compound & space group & case & functional & remark & result \\
\hline
the aqueous cleavage of the Si-Si bond of Si(SiH3)F2-SiH3 (a cluster model of silicon) by HO2⁻ (keeping its O-O bond) & - & 3 further explicit waters, etchant at 1 mol/L, associative path & PBE0-D3(BJ)/SMD//B3LYP-D4 & this method missed its lab check; the change with temperature is unreliable; rough, as its top isn't a saddle & log10 of the per-bond transition state theory rate in s⁻¹ at 80 °C in 1 M etchant 2.8 \\
RhCl(PF3)2(ad) + H(ad) → Rh(PF3)2(ad) + HCl(ad) on RhSi(011) (MnP prototype, Si termination, b < a < c) & - & - & RPBE//rev-vdW-DF2 & - & activation barrier with respect to the separately adsorbed reactants 1.32 eV \\
α-quartz O2Si & - & F_O–Al_Si, charge -1, spin 1/2, about C1 symmetry, nucleus: F with 1 Al at 1.76 Å, part of the defect, 2.08 Å from the atom with the most spin & DD-PBE0 on HSE06 geometries & this charge is never the stable one & Fermi contact hyperfine constant for ¹⁹F 1010 MHz; anisotropic hf coupling A_aniso of ¹⁹F (A∥ = A_iso + 2A_aniso) 213 MHz; net spin within the atom's Voronoi cell 0.137 electrons \\
chlorine substituting for oxygen in amorphous Ga2O3 & - & at the position of a host O atom formerly bound to Ga (1.86 Å), Ga (1.86 Å) and Ga (1.89 Å) & r²SCAN & a learned potential made the glass; not checked against measurements; one site in one model; may include the glass's own relaxation; includes a lasting rearrangement of the glass & (−/+) charge transition level below the CBM -0.30 eV \\
3C-SiC (F-43m) with Ga on 3.12% of the C sites (1.5×10²¹ cm⁻³) & - & periodic array of neutral dopants, at the undoped r2SCAN lattice, no spin-orbit coupling & LAK on r2SCAN geometries & not checked against measurements; the valence band edge is ill-defined & doping-induced shift of the lowest level of the split valence band edge (majority spin) -0.308 eV; spectral wt. (lowest VB-edge sublevel, maj. spin) 71 %; shift of the second-lowest majority-spin VBM-derived level upon doping 1.080 eV; spectral weight of the second-lowest-energy component of the split valence band maximum in the majority-spin channel 26 % \\
monoclinic (P21/c) Hf0.5Zr0.5O2 with La on 12.5% of the cation sites and W on 6.25% of the cation sites & - & stress-free, one quasi-random Hf13Zr13La4W2O64 cell & r²SCAN & the monoclinic phase is strongly distorted; linear only in small fields & mean static dielectric constant at fixed strain 29.7; smallest principal static relative permittivity, strain-clamped 19.0; intermediate principal low-frequency dielectric constant at constant strain, ionic plus electronic 30.6; highest principal component of the static clamped-strain permittivity 39.4 \\
4L WS2 (AbA/BcB/CbC/BaB) & - & stacking listed bottom to top, anions in uppercase & LDA & not checked against measurements & Ev vs. top-surface vacuum level -5.385 eV; conduction band edge with respect to the vacuum level above the slab -4.391 eV \\
amorphous Al2O3 with 7.2 OH groups/nm² & - & Cl atom (bonded to Hf; accepting 3 H bonds from O) of intact adsorbed HfCp2Cl2, adsorbed at an areal density of 0.90/nm² & PBEsol ΔSCF on r2SCAN+rVV10 geometries & its lab check passed, but had no case like this; one small patch, and a learned potential made the glass; the surface is metastable, as it has a lower form & binding energy Eb of the chlorine 2p3/2 level with respect to the vacuum level of the surface without adsorbates (calibrated to one measured line) 203.47 eV \\
rock salt AlN with Zn on 4.17% of the cation sites and Ta on 2.08% of the cation sites & - & stress-free, one quasi-random Al45Zn2TaN48 cell & r2SCAN+rVV10 & - & average effective coordination number of N 5.9; average bond distance of N to its bonded neighbors 2.027 Å \\
Al5Mo & R-3c, rhombohedral & Al excess of 0.2 at.% & RPBE + dilute-defect thermodynamics & the same calculation in r2SCAN missed its lab check on diffusion in compounds & in-plane (⟂ c) effective diffusion activation energy at 300 °C, Al vacancy mechanism, including formation and migration terms 1.36 eV; Ea = E_f + Em for diffusion in the ab plane mediated by Al antisite-vacancy pairs at 300 °C, effective value 3.81 eV; Ea = E_f + Em for diffusion in the ab plane mediated by Mo antisite-vacancy pairs at 300 °C, effective value 5.40 eV; Q_eff (E_f + Em) for diffusion via Al interstitials, ⊥ c, 300 °C 4.40 eV \\
an O vacancy with added N near the interface of amorphous SiO2 on amorphous InGaZnO4 & - & 6.4 Å into the amorphous InGaZnO4 from interface 1 & r²SCAN & one site in one model; includes a wider rearrangement of the stack; not checked against measurements & energy required to remove the N atom to a free neutral atom at fixed defect charge +1 3.79 eV \\
amorphous multicomponent oxide with In, Ga and Zn cations in a mole ratio of 4:1:1 & - & O atom (bonded to 3 In and 1 Zn; 3.05 Å from the defect) at interstitial H (charge -1; as a hydroxyl; nearest metals In at 2.4 Å, Zn at 2.5 Å, In at 2.5 Å, In at 2.8 Å and In at 2.9 Å) & r²SCAN & not checked against measurements; a learned potential made the glass; metals trap two of the electrons, and in HSE06 such forms are almost never as stable as charge +1; includes a lasting rearrangement of the glass; without the cell's charged background, about 0.2 eV higher per unit of positive charge; with the core hole its sign may differ & initial-state O 1s core-level binding energy shift relative to the O average in the defect-free film 0.13 eV; O 1s BE shift (initial state only, same atom, defective minus pristine) 0.05 eV \\
gas-phase dissociative ionization e⁻ + SiCpH2 → SiH2 + Cp⁺ + 2 e⁻ & - & - & PBE0-D3(BJ)//ωB97X-D3(BJ) & not checked against measurements & thermochemical threshold Eth(0 K) 10.46 eV \\
amorphous multicomponent oxide with In, Ga and Zn cations in a mole ratio of 1:1:2 & - & O atom (bonded to 2 Ga and 1 Zn; 3.65 Å from the defect) at interstitial H (charge -1; as a hydroxyl; nearest metals Zn at 2.3 Å, Zn at 2.3 Å, Ga at 2.5 Å, Ga at 2.8 Å and In at 3.0 Å) & HSE06 on r2SCAN geometries & such values missed their lab check; a learned potential made the glass; metals trap two of the electrons, and in HSE06 such forms are almost never as stable as charge +1; the sign means little, as η is near 1 & ¹⁷O quadrupolar coupling constant C_Q 5.48 MHz \\
O-terminated TiN(111) (1 ML of O on the sites of the next N layer, with H on one third of the O atoms) & - & F atom (bonded to Mo; F-Mo 1.84 Å) of intact adsorbed MoF6, adsorbed at an areal density of 1.08/nm² & PBEsol ΔSCF on r2SCAN+rVV10 geometries & not checked against measurements; an idealized termination; may be in another magnetic state; a bond of the surface opens & F 1s binding energy shift relative to F bonded to Mo in gas-phase MoF6 (work function of the adsorbate-free surface added) -5.13 eV \\
amorphous InGaZnO4 & - & O atom (bonded to 1 In and 3 Zn; 3.54 Å from the defect) at interstitial H (charge -1; as a hydroxyl; nearest metals Zn at 2.3 Å, In at 2.4 Å, Zn at 2.4 Å, Zn at 2.5 Å and Zn at 2.8 Å) & r²SCAN & such values missed their lab check; a learned potential made the glass; it may ionize in a larger cell; metals trap two of the electrons, and in HSE06 such forms are almost never as stable as charge +1; includes a lasting rearrangement of the glass & ¹⁷O quadrupolar coupling constant C_Q -2.84 MHz; asymmetry parameter η of the electric field gradient tensor 0.86 \\
wet-etch step in which aqueous F⁻ breaks the Si-H bond on silicon (modeled as the cluster Si(SiH3)F2-H) & - & 3 added explicit waters, c(etchant) = 1 mol/L, along the associative path & ωB97M-V/SMD//B3LYP-D4 & this method missed its lab check; the change with temperature is unreliable & Gibbs free energy of activation ΔG‡ at 80 °C for the greatest climb from the reactants or any previously reached minimum (whether or not on the path) 94.2 kJ mol⁻¹; log10 of the per-bond transition state theory rate in s⁻¹ at 80 °C in 1 M etchant -1.1 \\
dissociation of TaOI2⁻ into TaI2⁻ and O in the gas phase & - & - & ωB97M-V//ωB97X-D3(BJ) & not checked against measurements; a ground state's spin is unsure & fragmentation energy at 0 K 8.11 eV \\
SiCl(CH3)3 + cyclo-(CH2SiH2CH2SiH2) → Si(CH3)3(CH2SiH2CH2SiH2Cl) transition state (gas phase) & - & singlet path; second reactant: a molecular model of a carbosilane ring of two Si; surface modeled: a low-k organosilicate & ωB97X-D3(BJ) & another of the model's groups binds in the highest saddle, which may lie too low & bond-breaking Si···Cl distance 2.55 Å; MBO(Si–Cl) for the breaking bond 0.52; bond-breaking Si···C distance 1.95 Å; MBO(Si–C) for the breaking bond 0.82; interatomic distance R(Si-C) of the incipient bond 2.21 Å; forming-bond Si-C Mayer BO 0.51 \\
AlN & P63mc & Be on Al's site at the prismatic stacking fault on (11-20), with a shift of 1/2[1-101], charge -1 & HSE06 on r2SCAN geometries & not checked against measurements & segregation energy at the site closest to the fault plane (negative = bound) -0.151 eV \\
P63mc 4H-SiC with 1.56% substitution of C by Ge (7.6×10²⁰ cm⁻³) & - & dopants: neutral and periodic, site: quasi-cubic, neighbors: 4 Si, lattice: undoped r2SCAN, site symmetry: 3m, SOC: off & HSE06 on r2SCAN geometries & not checked against measurements; another form is close in energy, and other methods may prefer it & doping-induced conduction band edge shift (aligned at the host cores) -0.024 eV; Bloch spectral weight of the CB edge 79 %; Ge character of the CBM 1.1 % \\
amorphous In-Ga-Zn oxide (In:Ga:Zn = 2:1:3) & - & O atom (neighbours Zn at 1.96 Å (which has 3 O), Zn at 1.97 Å (4 O), In at 2.20 Å (4 O); 2.6 Å from the defect) at an O vacancy (charge +1; the missing O was bonded to 1 In and 2 Zn; nearest metals Zn at 1.6 Å, In at 2.0 Å, Zn at 2.5 Å, Zn at 3.3 Å and Zn at 3.4 Å) & r²SCAN & a learned potential made the glass; the structure isn't a minimum in HSE06; it may ionize in a larger cell; this form is never the stable one in HSE06 & s-channel spin population in the atom's projector augmented-wave sphere 0.013 electrons; p-electron spin moment of the atom within its PAW sphere 0.112 electrons \\
CSi & P63mc, hexagonal & B_Si at the Si core of the basal-plane 30° Shockley partial dislocation, 4H polytype, Burgers vector 1/3⟨1-100⟩, line along ⟨11-20⟩, glide plane (0001), core structure: glide set, with its core atoms paired along the line, one defect per 12.3 Å of line & HSE06 on r2SCAN geometries & not checked against measurements & equilibrium charge state q at the dislocation core for EF = E_VBM + Eg/2 1 e; most stable charge state in the bulk with the Fermi level at mid-gap -1 e; core-site defect level (+1/-1) above bulk Ev 1.82 eV; 0/-1 charge-state transition energy in the bulk crystal, away from the dislocation, referenced to the bulk valence band edge 0.15 eV \\
short-circuited Ni(111)/wurtzite AlN(0001)/Ni(111) capacitor & - & 8-cation-layer film, fcc Ni electrodes strained to the film's lattice, monodomain, sharp interfaces & r2SCAN+rVV10 & this method missed its lab check; includes any change in the interface's bonding & n-type Schottky barrier for P away from the electrode relative to P toward it -0.23 eV; thick-film-scaled ΔΦB for electrons (P away from electrode − P toward electrode) -0.23 eV; eff. screening length -0.008 Å \\
Si(100)-(2×1), with one Br on each dimer atom & - & etch step (*Si)2(*SiBr)SiBr + H2O(g) → (*Si)2SiBr(OH) + *SiHBr (H2O breaking the Si-Si dimer bond), 1.18 nm² cell & HSE06-D3(BJ)//r2SCAN+rVV10 with a ωB97M-V cluster correction & r2SCAN+rVV10 missed its lab check on barriers & Ea (from the adsorbed state) 1.81 eV; ETS (relative to separated reactants) 1.66 eV; Ea,rev 1.60 eV \\
Ba-doped SrTiO3 perovskite (5 Ba replacing Sr per 8 f.u.) & - & 1 SQS cell, stress = 0 & HSE06 on r2SCAN+rVV10 geometries & not checked against measurements & energy with respect to 0.375 SrTiO3 + 0.625 BaTiO3 in their perovskite phases 18.8 meV per formula unit \\
Ru & P63/mmc, hexagonal & Mn_Ru at the unstable stacking fault along the 1/3[1-100] slip path on (0001) & RPBE on r2SCAN geometries & not checked against measurements; the reference site may not be converged & segregation energy at the site closest to the fault plane (negative = bound) -0.216 eV \\
gaseous WO2F2 & - & name: difluorodioxotungsten & binary-encounter-Bethe (BEB) theory on Hartree-Fock orbitals with an ωB97M-V threshold & not checked against measurements; Hartree-Fock's electronic state may differ from DFT's & total electron-impact ionization cross section at 200 eV 6.96 Å²; total electron-impact ionization cross section at 500 eV 4.58 Å²; total electron-impact ionization cross section at 1000 eV 2.91 Å² \\
elementary step CH2NCH* → CH2NC* + H* at the Ni/Si-terminated (111) surface of NiSi & - & - & rev-vdW-DF2 & not checked against measurements & ΔEr (each adsorbed species calculated separately) 0.12 eV \\
MoP & P-6m2, hexagonal & free-standing (10-10) slab, 0.84 nm thick,, asymmetric slab of 6 atomic layers, ordered F adlayer (9.7 atoms/nm²) on the P-terminated top surface & PBEsol on rescaled r2SCAN geometries & - & DOS(EF) normalised by the number of atoms in the conductor 0.681 states/(eV atom) \\
Ir(cyclo[C(CHCH3)CHCHCHCH])(cod) adsorbed on Si-terminated IrSi(011) (axes b < a < c) & - & cod: 1,5-cyclooctadiene & rev-vdW-DF2 & some starts fell apart, so it may be short-lived & net atoms-in-molecules (AIM) charge of the adsorbate -0.90 e; adsorbate-induced work function change, one adsorbate per 1.57 nm² -1.04 eV; maximum harmonic vibrational wavenumber of the adsorbate 3167 cm-1 \\
substitutional In at the Cu site 3.5 Å below the Al-terminated θ-CuAl2(001) surface & - & - & BEEF-vdW on rescaled rev-vdW-DF2 geometries & the same calculation in rev-vdW-DF2 missed its lab check on pure metals & In-on-Cu defect formation energy E_f (chemical potentials: gas-phase InH3 − 3/2 H2 for In, elemental solid for Cu) 0.00 eV \\